Simulation summary

monoclinic ZrO2, sulfur replacing oxygen, on the O site with 3 Zr neighbours at a mean 2.09 Å, net spin 0 μB at charge +6 and 1 μB at charge +5, in a metastable form at charge +5 by HISS (remark: it has rearranged away from the named sites; one charge is never the lowest (negative U); an unsure charge correction; this method missed its lab check) -> transition level above valence band (+6/+5) 4.73 eV, transition level below conduction band (+6/+5) 1.41 eV
alpha-SnO (#129), nitrogen replacing oxygen by DD-RSH-CAM + a hydrogenic model with r2SCAN's band mass (remark: an unsure finite-size correction; the host's gap may be too wide; this method missed its lab check) -> transition level above valence band (0/-1) 0.11 eV, transition level below conduction band (0/-1) 0.39 eV
ZnTe, tin replacing zinc by DD-RSH-CAM (remark: spin-orbit coupling matters here, and is left out; a charge may not be stable) -> transition level above valence band (+2/+1) 0.96 eV, transition level below conduction band (+2/+1) 1.85 eV, transition level above valence band (+1/0) 1.13 eV, transition level below conduction band (+1/0) 1.67 eV, transition level above valence band (0/-2) 2.63 eV, transition level below conduction band (0/-2) 0.17 eV
Si2ON2 (Cmc21), Gd on Si's site by r2SCAN with HSE06 band edges + a polaron self-interaction correction (remark: the host's gap may be too narrow; the carriers probably lie mostly on the host's atoms; this method missed its lab check; 4f levels left out) -> transition level above valence band (0/-1) 1.68 eV, transition level below conduction band (0/-1) 4.93 eV
fluorite CaF2, arsenic replacing calcium by G0W0@r2SCAN + r2SCAN relaxation energies (remark: an unsure finite-size correction; the host's gap may be too narrow; not converged with the cell's size; not checked against measurements) -> transition level above valence band (+3/+1) 3.26 eV, transition level above valence band (-3/-4) 9.57 eV
alpha-AlF3 (R-3c), interstitial Ru by DD-RSH-CAM (remark: a lower state may be missing; less sure for a partly filled d or f shell; the carriers may be the host's own; a charge may not be stable; the host's gap may be too wide; the guest may have taken a host atom's site; this method missed its lab check) -> transition level above valence band (+4/+3) 3.17 eV, transition level below conduction band (+4/+3) 12.35 eV
c-In2O3, phosphorus replacing oxygen by HSE06 (remark: an unsure finite-size correction; the host's gap may be too narrow; not checked against measurements) -> transition level above valence band (+5/+3) 2.04 eV, transition level below conduction band (+5/+3) 0.56 eV
Ge_Te defect in a free-standing 2H-MoTe2 monolayer by HSE06 (remark: such values missed their lab check) -> transition level above valence band (+1/0) -0.14 eV, transition level below conduction band (+1/0) 1.71 eV, transition level relative to the vacuum level (+1/0) -5.36 eV, transition level above valence band (0/-1) 1.21 eV, transition level below conduction band (0/-1) 0.36 eV, transition level relative to the vacuum level (0/-1) -4.00 eV